r2SCAN predicts that Ta4Re2MoIr (Pmmm) (remark: doubtful: the cell and its end members may not have kept one structure) has an energy of mixing ΔE_mix (reference states: Ta4Mo3Ir and Ta4Re3Ir, both in space group Pmmm) of -21.56 meV per atom.